monoclinic Rb8SeSTe2 [P2/m] | PBEsol | speed of sound (shear waves, polycrystal): 1.375 km/s | Debye temperature from elastic constants: 129.2 K